Simulation summary

With HSE06, we obtain for GaGeSbTe4 (I-4) a calculated band gap of 0.00 eV.
With RPBE against the same mixture, we obtain for PbBiTe (P3m1) (compare: mixture) an energy in RPBE above the mixture of its competing phases of 307 meV per atom.
Calculations on MnS (P63/mmc) with r2SCAN+rVV10 yield a magnetic moment of 0.00 μB per atom.
Calculations on YSnSbO6 (P321) with a calculation of effective masses (r2SCAN on HSE06's structure, without spin-orbit coupling) yield a distance from the holes' edge to the other spin's of 0.00 eV.
Calculations on α-gallium germanium telluride (temperature: 600) with a constant relaxation time in r2SCAN with spin-orbit coupling yield a Seebeck coefficient without doping at 600 K of -93 μV/K.
With r2SCAN, we obtain for Cu2In3 (P-3m1) a volume of 19.2 Å³ per atom.
Calculations on BaMgIn3 (I-4m2) (wavelength: 250, thickness: 10) with PBEsol yield a least plasma energy over polarisations of 2.86 eV, a ratio of the second-greatest to the greatest of the three principal plasma energies of 1, a reflectance at 250 nm of 66 %, a plasmonic quality −ε1/ε2 at 250 nm of 1.44, a lightness L* of 81 and a redness a* of 0.00.
Calculations on CsLi3Cl4 (I-4m2) with r2SCAN yield a volume of 24.1 Å³ per atom.
With r2SCAN, for the best-conducting or the mean polarisation, we obtain for ScNbNi6 (Pmm2) an energy of the lowest plasmon for the best-conducting or the mean polarisation of 9.73 eV.
Calculations on VNiSn (P63/mmc) with r2SCAN yield a density of 8.32 g/cm³, an energy above competing phases of 11 meV/atom, a cohesive energy of 4.38 eV/atom and a states at Fermi level of 0.68 per eV per atom.
With r2SCAN's bands with HSE06's correction to the gap (with spin-orbit coupling), we obtain for Ho2SeS2 (Immm) (remark: 4f levels left out) a calculated band gap with spin-orbit coupling of 2.56 eV.
With r2SCAN, we obtain for MgMoN2 (P63/mmc) a magnetic moment of 0.00 μB per atom.